First-principles data

scandium chromium fluoride Sc2CrF8 (space group No. 12), (110) slab, 15.3 Å film
functional: DFT (PBEsol)
calculated VBM–CBM gap: 0.43 eV